Simulation summary

With r2SCAN, we obtain for Al2PSb (Pmc21) (at 2 GPa) a lowest optical phonon at the zone centre (negative if imaginary) of 55.93 cm⁻¹, a mean lattice thermal conductivity at 300 K of 33.74 W/(m K) and a mean lattice thermal conductivity at 300 K with a single isotope of each element of 34.27 W/(m K). With PBEsol, we obtain for AlB2PAs2 (Imm2) an energy of formation of -0.1 eV per atom. With HSE06, we obtain for Mg3Zn2O5 (R-3m) (pressurized to 2 GPa) a calculated smallest direct gap of 4.802 eV. Calculations on MnPt7 (Fm-3m) with LDA (remark: not the ground state) yield a net moment of 0.6 μB per atom. With GW (G0W0@PBE), we obtain for half-Heusler TiCoSb (F-43m) (+1.6% biaxial strain in the (001) plane) a calculated smallest direct gap of 2.006 eV. With HSE06, we obtain for Hf2ZrGeO8 (I-4) a lowest optical phonon at the zone centre (negative if imaginary) of 104.6 cm⁻¹. Calculations on ReIr5 (Cmmm) (+3% biaxial strain parallel to (001)) with HSEsol yield a volume of 14 Å³ per atom. Calculations on W3Pt (P2/m) with BEEF-vdW yield a density of states within about 0.4 eV of the Fermi level of 0.773 states/eV per atom.